Computed values

RPBE at r²SCAN's lattice gives fluorine on the oxygen site in baddeleyite-type hafnium oxide (q = -1, 3-coordinate O site, point group C1) a mean distance from F to 2 Hf neighbours (for the defect's F) of 2.201 Å.